DFT results

Calculations on the (221) surface of RaTaO3 [Pm-3m] with r²SCAN+rVV10 yield a surface energy γ of 1.46 J/m2.

With r2SCAN, we obtain for NdErNi intermetallic [Cmcm] a heat of formation of -0.27 eV per atom.

With r²SCAN+rVV10, we obtain for the (10-14) facet of lead tin telluride (PbSnTe2) [R-3m] (remark: about 0.5 eV less on a face of like energy) a CBM depth below vacuum (semi-local functional) of 3.85 eV and a semi-local DFT ionization potential (IP) of 4.37 eV.

Calculations on hafnium osmium tin silicide (Hf2Os4SnSi) [P4/mmm] with G0W0 with spin-orbit coupling yield a calculated electronic band gap of 0.49 eV.